First-principles data

HfCl4 on InP(100)-(2×2) whose top layer is P dimers, each capped by one H, undissociated, 0.72 molecules/nm² | ωB97M-V//r2SCAN+rVV10 (remark: not checked against measurements) | adsorption energy (negative if bound): -1.38 eV
zinc-blende SiGe, silicon vacancy, an ordered alloy, charge -2, spin 1, about C3v symmetry, nucleus: Si with 4 Ge at 2.40 Å, 6.2 Å from the atom with the most spin, mean of 3 alike | DD-PBE0 on HSE06 geometries (remark: the ground state is unsure) | net spin on the atom (in its Voronoi cell): 0.012 electrons